Simulation summary

Q: What does r2SCAN meta-GGA give for a dilute Ga dopant in tau4-Al₃FeSi₂ (Pbcn) (remark: it replaces Si; with a chemical potential of 0.0 eV for the replaced atom)?
A: The heat of solution from its element is 0.16 eV.